When C4F12P2 in P-1 (at 0.5 GPa) is calculated with r2SCAN+D3(BJ), the volume is 12.8 Å^3/atom.
When rhombohedral In3GaSe2S2 in R3m, #160 (pressure: 3 GPa) is calculated with r2SCAN+D3(BJ), the volume is 24.6 Å^3/atom.
When Mg2Bi2O7 in C2/m is calculated with optB86b-vdW+U, the volume is 15.1 Å^3/atom.
We ran hybrid DFT (HSE06) on hexagonal Hf2Ti2Al3 in P6/mmm, #191 and found that its volume is 17.9 Å^3/atom.